SrPo (space group Fm-3m)
functional: r2SCAN+rVV10
shear modulus G: 20.6 GPa
Young's modulus: 51.1 GPa
Poisson ratio: 0.24
density: 6.23 g cm⁻³
incompressibility K: 32.7 GPa
universal anisotropy index (5G_V/GR + KV/KR − 6): 1.0
experimental value: density 6.3 g/cm³ (halite type)

triclinic C14H13AgF6N5P (space group P-1)
functional: r2SCAN+rVV10
me* (10° from [001]): 1.7 mₑ
electron mass in a direction 15° away from the perpendicular to the b–c plane: 9.0 mₑ
conduction-band effective mass 6° off the ac-plane normal: 38 mₑ

Rb4KH5 (space group Immm)
functional: r2SCAN + SOC
VB spin splitting: 0.00 meV
k-linear spin-splitting coefficient of the valence band: 0.00 eV Å
spin-orbit-induced spin splitting in the conduction band: 0.00 meV
spin-splitting coefficient α for conduction electrons: 0.00 eV Å

tetragonal Sr2Ir4Ge3As (space group P-4m2)
functional: r2SCAN
bare intraband plasma frequency ħω_p: 3.63 eV
minimum unscreened ħω_p over polarizations: 1.77 eV
position of the lowest plasmon resonance: 16.89 eV
−Re(ε)/Im(ε) at a wavelength of 633 nm: 0.33
percentage of solar radiation absorbed by an opaque slab: 42 %
visible transmittance T_vis at a film thickness of 10 nm: 32 %

orthorhombic Ba2Pd (space group Pnma)
functional: r2SCAN
imaginary part of the dielectric constant due to interband transitions at 0.5 eV: 49
imaginary part of the dielectric constant due to interband transitions at 0.75 eV: 36
imaginary part of the dielectric constant due to interband transitions at 1 eV: 25
imaginary part of the dielectric constant due to interband transitions at 1.25 eV: 18
imaginary part of the dielectric constant due to interband transitions at 1.5 eV: 12
imaginary part of the dielectric constant due to interband transitions at 2 eV: 7.9

monoclinic C8H10N4Se2 (space group C2/c)
functional: r2SCAN+rVV10
hydrostatic pressure coefficient of the energy gap: -65.4 meV/GPa
calculated dE_g/d ln V: 0.84 eV
calculated aV (lowest direct gap): 0.84 eV
incompressibility K: 12.8 GPa

rhombohedral Ta3Mo4 (space group R-3m)
functional: r2SCAN
imaginary part of the dielectric constant due to interband transitions at 3 eV: 22
imaginary part of the dielectric constant due to interband transitions at 5 eV: 21

rhombohedral EuMo6S8
functional: r2SCAN
Vzz(Eu): -15.1 ×10²¹ V/m²
quadrupole asymmetry parameter for europium: 0.02
Eu quadrupolar coupling constant CQ (absolute value): 329 MHz
maximum europium nuclear quadrupole resonance (NQR) frequency: 98.7 MHz
Vzz(Mo): 3.24 ×10²¹ V/m²
quadrupole asymmetry parameter for molybdenum: 0.83

triclinic C12H11Cl2N3Zn (space group P-1)
functional: r2SCAN+rVV10
calculated bandgap energy: 1.47 eV

triclinic CrAg2Au8 (space group P-1)
functional: r2SCAN
DOS at the Fermi level: 0.29 per eV per atom

rhombohedral Zr2Ti3Rh (space group R-3m)
functional: r2SCAN
CIELAB lightness L*: 81
a* value: 2
CIELAB b* (+ yellow, − blue): 2
C*: 3

triclinic C2H10K4N2OPbSe4 (space group P-1)
functional: r2SCAN+rVV10 shifted to the HSE06 gap
zero-frequency electronic refractive index: 2.04
high-frequency dielectric constant: 4.15
optical constant n at 589 nm: 2.34
Δn(λ → ∞): 0.063
589 nm birefringence: 0.368
direct absorption edge (α = 1 μm⁻¹): 2.23 eV

triclinic MgV6O5F19 (space group P1)
functional: r2SCAN+U+rVV10
first-neighbor distance r(V–O): 1.60 angstrom
first-neighbor distance r(V–F): 1.71 angstrom
first-neighbor distance r(Mg–F): 1.94 angstrom

orthorhombic SrCa2RhO5 (space group Immm)
functional: r2SCAN
splitting between the top valence band and the next same-spin band: 0.01 eV

monoclinic Tl3InSe2 (space group C2/m)
functional: HSE06
calculated bandgap energy: 0.00 eV

orthorhombic Ca2Ru2Al (space group Immm)
functional: r2SCAN
R(450 nm): 49 %
R(550 nm): 56 %
R(633 nm): 57 %
R(650 nm): 56 %

monoclinic La2CuPtO6 (space group P21/c)
functional: r2SCAN+U
absolute local spin moment on Cu including SOC: 0.68 μB
total ms (with SOC): 0.99 μB per formula unit

WMo3Te2Se6 (space group P-6m2)
functional: r2SCAN shifted to the HSE06 gap + SOC
zero-frequency electronic refractive index: 3.74
high-frequency dielectric constant: 14.0
optical constant n at 589 nm: 4.35
Δn(λ → ∞): 0.792
589 nm birefringence: 1.105
direct absorption edge (α = 1 μm⁻¹): 1.23 eV

triclinic TbCoSn2 (space group P-1)
functional: r2SCAN
elastic tensor component C45: 0.9 GPa
elastic tensor component C46: 0.2 GPa
elastic tensor component C56: 0.8 GPa

SrPt4B4 (space group I4/m)
functional: r2SCAN
shear modulus G: 35.6 GPa
Young's modulus: 100 GPa
Poisson ratio: 0.41
density: 12.2 g cm⁻³
incompressibility K: 180 GPa
universal anisotropy index (5G_V/GR + KV/KR − 6): 1.1

tetragonal HfIrPd2 (space group P4/mmm)
functional: r2SCAN
volume-normalised absorption cross-section of a small spherical particle in water over 400–700 nm: 6.6 μm²/μm³
volume-normalised absorption cross-section of a small spherical particle in water over 700–1350 nm: 4.8 μm²/μm³

triclinic Ag4NiF7 (space group P-1)
functional: r2SCAN+U
Vzz(Ni): 2.17 ×10²¹ V/m²
quadrupole asymmetry parameter for nickel: 0.76
Ni quadrupolar coupling constant CQ (absolute value): 8.48 MHz
maximum nickel nuclear quadrupole resonance (NQR) frequency: 4.63 MHz

hexagonal Sc6RuBi2 (space group P-62m)
functional: r2SCAN
elastic tensor component C11: 122 GPa
elastic tensor component C12: 56.8 GPa
elastic tensor component C13: 49.9 GPa
elastic tensor component C33: 113 GPa
elastic tensor component C44: 51.7 GPa

orthorhombic K2Li4BiSb (space group Pmm2), 121Sb Mössbauer effect
functional: r2SCAN+rVV10
δ(Sb) relative to InSb: 1.65 mm/s
Sb Mössbauer quadrupole coupling constant e²qQ: -3.00 mm/s
Vzz(Sb): 6.84 ×10²¹ V/m²
quadrupole asymmetry parameter for antimony: 0.32